amorphous Si3N4 with 4.3 NH2 and 4.3 NH per nm², butyltrihydroxysilane adsorbed, 1.16 nm² cell / r2SCAN+rVV10 (remark: one patch of a glass that a learned potential made; the slab has a lower form) / minimum interatomic distance between H of the adsorbed molecule and N of the substrate surface 1.81 Å / minimum interatomic distance between O of the adsorbed molecule and H of the substrate surface 2.09 Å / largest relative O–H bond length change (elongation) in the adsorbed molecule 4 % / net Bader charge on the adsorbed molecule -0.10 e
AlN(0001) with 3/4 ML NH₂ and 1/4 ML NH₃ on the top-layer Al atoms, (1-ethyl-1,4-cyclohexadiene)(ethylbenzene)ruthenium adsorbed, 1.00 nm² cell / r2SCAN+rVV10 (remark: crowded by its periodic images; the polar slab has an unscreened field) / minimum interatomic distance between H of the adsorbed molecule and N of the substrate surface 2.42 Å / largest relative Ru–C bond length change (elongation) in the adsorbed molecule 3 % / net Bader charge on the adsorbed molecule -0.02 e